Within hybrid DFT (HSE06), Si at the Hf position (Si_Hf) in HfO4Zr (space group P-1) (an ordered alloy) is found to have a lowest stable net charge of -2 e.

A Li substitutional (Li_Si) in diamond cubic Si (space group Fd-3m) was studied in DD-RSH-CAM (remark: a charge may not be stable), where its lowest stable net charge equals -2 e.

La at the Mo position (La_Mo) in 3R-MoS2 was studied in r2SCAN+rVV10 with HSE06 band edges (remark: a charge may not be stable; a further charge may be stable; this method missed its lab check), where its lowest stable net charge equals -3 e.

Vanadium at the Ta position in B-O5Ta2 (space group C2/c) was studied in DD-RSH-CAM (remark: a further charge may be stable; this method missed its lab check), where its lowest stable net charge equals -3 e.